InAs [P4<sub>2</sub>/mnm], neutral Va<sub>In</sub> defect, 32-atom cell, In-rich by DFT-PBEsol (remark: doubtful) -> defect formation energy 3.28 eV
RuCoYGe<sub>2</sub> [I-4m2], (1 0 0)-oriented surface, 10.1 Å film by DFT-PBEsol -> surface energy γ 2.08 J m⁻²
InPbCsBr<sub>5</sub>Cl [P1] by SevenNet-l3i5 (machine-learned potential) -> bulk elastic modulus 8 GPa
Pb3Hg3SeTeS4 [Cm] by DFT (LDA) (remark: doubtful: it includes the strain energy of another functional's geometry) -> E<sub>f</sub> -0.36 eV/atom
AuYSrSe<sub>3</sub> [P2<sub>1</sub>/m], (0 1 0)-oriented surface, 6.1 Å film by GAM (remark: doubtful: it includes the strain energy of another functional's geometry) -> surface energy γ 0.58 J m⁻²
Hf3Zr2S9Se [P3m1] by HSE06+D3(BJ) -> calculated widest gap in the density of states around E<sub>F</sub> 1.209 eV, calculated occupied-unoccupied gap 1.209 eV
Pd3Ni3GeSi5 [P4mm], neutral O interstitial, 48-atom cell by optPBE-vdW -> density of states within about 0.4 eV of the Fermi energy 0.313 states/eV per atom
AuRb<sub>4</sub>Br<sub>3</sub> [Cmmm], neutral Br<sub>i</sub> defect, 32-atom cell by HLE16 -> total spin magnetic moment of the cell 1 μB, highest spin magnetic moment among all atomic sites 0.206 μB